Calculated properties

Task: estimate the r2SCAN+rVV10 result for P42/nmc-phase ZrO2 whose cation sites are 9.38% Mg and whose O sites are 4.69% vacant, the vacancies compensating the dopant (stress-free, one quasi-random Zr29Mg3O61 cell).
Answer: average transverse effective charge Z*_T of Mg 2.30 e, average transverse effective charge Z*_T of Zr 5.35 e and average transverse effective charge Z*_T of O -2.66 e

Q: What does r2SCAN meta-GGA give for a Zn atom (bonded to 6 O; to 4 O without the defect; 2.86 Å from the defect) at interstitial H (charge -1; as H on metal; nearest metals Ga at 1.5 Å, Zn at 2.5 Å, In at 2.6 Å, Zn at 2.9 Å and In at 3.3 Å) in a-InGaZnO4 model prepared by cooling at 270 K/ps (remark: such values missed their lab check; a learned potential made the glass; usually not the lowest form at this charge)?
A: The ⁶⁷Zn C_Q is 11.4 MHz and the η (EFG) is 0.56.

Q: What does transition-state theory on r2SCAN+rVV10 give for the etch step *NH + HBr(g) → Br (on 1 Al) + *NH-H (HBr splitting its H-Br bond) on AlN(10-10), with one F on each top Al and one H on each top N (0.93 nm² cell) (remark: not checked against measurements)?
A: The log10 of the rate of passage through the TS in s⁻¹ per free site from the gas-phase reactant at 1 Torr and 25 °C is -29.4, the log10 of the rate of passage through the TS in s⁻¹ per free site from the gas-phase reactant at 1 Torr and 250 °C is -15.9, the log10 of the rate of passage through the TS in s⁻¹ per free site from the gas-phase reactant at 1 Torr and 600 °C is -8.6, the log10(k/s⁻¹) for barrier crossing from the adsorbed state at 25 °C is -26.6, the log10(k/s⁻¹) for barrier crossing from the adsorbed state at 250 °C is -10.4 and the log10(k/s⁻¹) for barrier crossing from the adsorbed state at 600 °C is -1.8.

Task: estimate the harmonic transition-state theory on optB88-vdW//rev-vdW-DF2 result for the surface reaction CH3C(CH)(O)O_ads → CH3C(O)O_ads + CH_ads over Ru(10-11) (remark: the same calculation in rev-vdW-DF2 missed its lab check on barriers).
Answer: log10 of the forward rate constant in s⁻¹ at 200 °C 10.7, log10 of the forward rate constant in s⁻¹ at 300 °C 11.2, log10 of the forward rate constant in s⁻¹ at 400 °C 11.5 and log10 of the backward rate constant in site⁻¹ s⁻¹ at 300 °C and unit coverages -3.6

Q: What does PBEsol on r2SCAN+rVV10 geometries give for rutile-type TiO2 with 2 substitutional Sc on the Ti sublattice and 1 vacancy on the O sublattice per 8-formula-unit cell (lowest arrangement found, (101) film clamped to the lattice of SnO2, space group P1, the ideal rutile cell's axes) (remark: not checked against measurements)?
A: The average BEC of Ti along a is 5.21 e, the average Ti Born charge Z* parallel to b is 5.24 e, the site-averaged BEC of Ti along c is 6.13 e, the average BEC of Sc along a is 4.05 e, the average Sc Born charge Z* parallel to b is 4.08 e and the site-averaged BEC of Sc along c is 5.01 e.

Task: estimate the a collision-limit estimate on PBE0-D3(BJ) result for the gas-phase reaction InCl(NH2)2 → InCl(NH2) + NH2 (remark: not checked against measurements).
Answer: log10 of the upper limit to the high-pressure-limit rate constant (s⁻¹) at 200 °C -12.5, log10 of the upper limit to the high-pressure-limit rate constant (s⁻¹) at 300 °C -7.1 and log10 of the upper limit to the high-pressure-limit rate constant (s⁻¹) at 400 °C -3.3

Task: estimate the ωB97M-V//ωB97X-D3(BJ) result for the reactant complex of the gas-phase abstraction Rh(acac)(cod) + H → Rh(CH3C(O)CHC(CH2)O)(cod) + H2 (doublet; acac: acetylacetonate, cod: 1,5-cyclooctadiene) (remark: not checked against measurements).
Answer: H − H(separated reactants) at 298 K -103.2 kJ/mol

Task: estimate the LAK result for Al on Hf's site in a stack of monoclinic HfO2(001) between Ti3AlC(001) electrodes (2.8 Å from the electrode's outer plane at interface 1, at a site bonded to 6 O, 7.5×10¹³ per cm²) (remark: one site in one model; far spins add noise; not checked against measurements).
Answer: formation enthalpy at the electrode's Fermi energy, relative to fcc Al and hcp Hf metals 0.75 eV